Crystal  Space group  System  Method  Remark  Result
SiCl2F2(ads) → SiClF2(ads) + Cl(ads) on NiSi(010) (Ni/Si termination, b < a < c)  -  -  rev-vdW-DF2  not checked against measurements  reaction energy at infinite separation of the adsorbed species -1.07 eV
vanadium disilicide  P6_222  freestanding 1.07 nm (10-11) film, 23-layer slab, Si-terminated on both sides, outermost Si–Si interlayer spacing 0.60 Å before relaxation, transport along [1-210] at 300 K  r²SCAN  not checked against measurements; magnetic here, unlike the bulk, perhaps spuriously; functionals differ widely on its moments  ballistic-limit G/W 3.15 G₀/nm; ballistic conductance per unit area 0.227 ×10¹⁵ S/m²; specific ballistic conductance (G/A) divided by its bulk value 0.557; σ/σ_bulk (same constant τ) 0.372; ratio of majority-spin to total ballistic conductance 44 %
the reaction Ru(chd)* → Ru(cyclo[CH2CHCHCHCHCH])* + H* on Al/Ru-terminated RuAl(110)  -  chd: 1,3-cyclohexadiene  harmonic transition-state theory on optB88-vdW//rev-vdW-DF2  the same calculation in rev-vdW-DF2 missed its lab check on barriers; an adsorbate's ring lies on the surface, and has nearly left its metal; the barrier may be too low, as DFT didn't follow the whole path  log10(k_rev/s⁻¹) at 300 °C, per site at unit coverages 5.4
amorphous In-Ga-Zn-O (In:Ga:Zn = 1:2:1)  -  O atom (of a hydroxyl; neighbours Ga at 1.99 Å (which has 5 O), Zn at 2.25 Å (4 O), In at 2.28 Å (6 O); H at 1.003 Å; 1.0 Å from the defect) at interstitial H (charge +1; as a hydroxyl; nearest metals Zn at 2.3 Å, In at 2.4 Å, Ga at 2.6 Å, In at 2.6 Å and Ga at 2.8 Å), 1 eV broadening applied, energy calibrant: measured ZnO peak  LAK with a full core hole on r2SCAN geometries  such values missed their lab check; a learned potential made the glass  O K-edge XANES onset energy at σ = 0.25 Mb 533.39 eV; E_centroid (O K-edge XAS, 528–548 eV) 539.49 eV; energy of the 1st of 3 peaks in the oxygen K-edge X-ray absorption spectrum 537.5 eV; energy of the 2nd of 3 maxima in the oxygen K-edge X-ray absorption spectrum 539.3 eV; energy of the 3rd of 3 absorption maxima at the oxygen K edge 547.0 eV
the reactant complex of the gas-phase ligand exchange BHCl2 + BH3 → BH2Cl + BH2Cl  -  singlet  PW6B95-D3(BJ)//ωB97X-D3(BJ)  not checked against measurements  enthalpy at 298 K with respect to the infinitely separated reactants -106.6 kJ mol⁻¹
clean TiN(100) surface  -  ordered monolayer of the alcohol C8H18O (R-OH → RO* + ½ H2, R = octyl), 3.2 molecules/nm², 2 per cell  BEEF-vdW on rev-vdW-DF2 geometries  not checked against measurements  average reaction energy per adsorbate (uncoated surface and gas as reference, negative = favourable) -1.59 eV; WF of the uncoated surface 3.15 eV
α-cristobalite SiO2(101) with 4.9 single silanols per nm²  -  band of the O-H stretch of hydrogen-bonded OH bonded to Si (the higher in wavenumber of 2 such; one mode per cell) at the reacting site after the step O-H* + SiMe3(NC4H8) → O-SiMe2(NC4H8)* + CH4, 1.6 nm² cell  PBEsol  the product may have lower forms  average length of the bonds undergoing the stretching vibration 0.997 Å
gallium aluminum phosphide Ga3AlP4  P-43m  As interstitial, ordered alloy, chemical potentials referenced to the elemental phases  r2SCAN with HSE06 band edges  a lower state may be missing; the guest may have taken a host atom's site; not checked against measurements  formation energy ΔE_f with the Fermi level at the center of the bandgap 3.98 eV; favored charge state for the Fermi level at the gap center 1 e
AlP (F-43m) with Si on 1.56% of the P sites (3.8×10²⁰ cm⁻³)  -  periodic array of neutral dopants, at the undoped r2SCAN lattice, site symmetry -43m, no spin-orbit coupling  r²SCAN  not checked against measurements; another form is close in energy, and other methods may prefer it; its carriers are neither clearly free nor bound; the valence band edge is ill-defined  doping-induced shift of the lowest level of the split valence band edge (majority spin) -0.145 eV; majority-spin spectral weight of the lowest VBM sublevel 43 %; change in energy with doping of the next-to-lowest level split from the top of the valence band, for majority spin 0.177 eV; majority-spin spectral weight of the second-lowest level of the split valence band edge 56 %
3-atom Mg nucleus on a Mo(110) substrate  -  best structure from the search, no reaction with the substrate  r2SCAN+rVV10  this method missed its lab check  energy gain per atom on clustering of isolated adatoms (positive if clustering is favourable) 0.07 eV; energy to remove one atom from the cluster as an isolated adatom 0.14 eV; formation energy per atom relative to the bulk metal -0.57 eV; mean adsorption energy per atom relative to free atoms (positive = exothermic) 2.39 eV
RuTi  Pm-3m  Ca migration by the vacancy mechanism, starting from Ca on Ru's site and a vacancy of Ru, whose lowest pair has Ca moved to Ti's site  optB86b-vdW on r2SCAN geometries  the same calculation in r2SCAN missed its lab check; a structure wasn't relaxed in its final electronic state; may not be converged with the cell's size; an upper bound  Q at fixed vacancy concentration 3.73 eV
Co diffusion along the coincidence interface of Cu(111) with N-terminated WC-type TaN(0001)  -  4:3 lattice match, 30° rotation, strains of -0.6% and -0.6% in TaN  PBEsol  the same calculation in r2SCAN missed its lab check; an idealized interface  E_segr vs the solute in its ground-state site in bulk Cu (<0 = bound) -0.48 eV
rock salt GaN with Mg on 12.5% of the cation sites and W on 4.17% of the cation sites  -  stress-free, one quasi-random Ga40Mg6W2N48 cell  PBEsol  the same calculation in r2SCAN+rVV10 missed its lab check  ΔE relative to wurtzite 590.7 meV per formula unit
amorphous In-Ga-Zn-O (In:Ga:Zn = 10:1:1)  -  In atom (with a share of the trapped electrons; neighbours O at 2.15, 2.20, 2.28 and 2.33 Å; nearest metal Ga at 2.78 Å; 1.67 Å from the defect) at an O vacancy (charge 0; the missing O was bonded to 2 In and 1 Ga; nearest metals In at 1.7 Å, Ga at 1.8 Å, In at 2.6 Å, Zn at 3.7 Å and Ga at 3.8 Å)  r²SCAN  a learned potential made the glass  increase in s-electron count within the atomic sphere relative to the same atom without the defect 0.12
substitutional N on an O site near the amorphous Al2O3/amorphous InGaZnO4 interface  -  at a depth of 2.6 Å in amorphous Al2O3 from interface 2, 2-fold coordinated by Al  HSE06  one site in one model; a metastable level; not converged with the cell's size; its depth differs with its charge; this method missed its lab check  E_t − E_v (+2/+1), a-InGaZnO4 1.32 eV; (+2/+1) charge transition level below the CBM of amorphous InGaZnO4 1.30 eV; E_t − E_v (+2/+1), a-Al2O3 1.10 eV; (+2/+1) charge transition level below the CBM of amorphous Al2O3 4.34 eV
Si(100)-(2×1), with one OH and one H on each dimer, and every OH on the same side of the row  -  band of the Si-H stretch of SiH bonded to three Si (one mode per cell) at the reacting site before the step O-H* + O-HfCl3* → (O)2HfCl2* + HCl (earlier: HfCl4 binds at O-H and loses Cl as HCl), 1.2 nm² cell  r2SCAN+rVV10  -  average length of the bonds undergoing the stretching vibration 1.488 Å; Cartesian interatomic force constant along the bond 16.5 eV/Å²